- C24H20AlCl4P (I-4, no. 82): r2SCAN+rVV10 electron mass parallel to the c-axis 2.6 m_0